DFT results

We ran r2SCAN on Co8GeSi3 in #6 and found that its magnetic moment per atom is 0.51 μ_B/atom.
When SiGe in #13 ((001) biaxial strain, ε = +1.5%) is calculated with PET-MAD-S 1.6 (machine-learned potential), the V/N is 17.3 A^3/atom.
We ran MACE-MPA-0 (machine-learned potential) on Fe7Co4Ni3 in P4mm and found that its V/N is 11.7 A^3/atom.
When MgNaF3 in #62 is calculated with r2SCAN, the computed electronic band gap is 7.97 eV.
When Zn2SnMg3O6 in #8 is calculated with PBEsol, the formation energy is -2.00 eV per atom.
When AlNi2 in #164 ([11-20] axis strained uniaxially by +3%) is calculated with EAM (force field), the V/N is 11.0 A^3/atom.
We ran PBEsol on Sn3Ge3N8 in #146 ((0001) biaxial strain, ε = -0.8%) and found that its (0001) out-of-plane strain is 0.375 %.
When MgSnO2 in #74 ((001) biaxial strain, ε = +2%) is calculated with rev-vdW-DF2, the maximum first-shell O–neighbour separation r_max is 2.251 angstrom and the (001) out-of-plane strain is -2.583 %.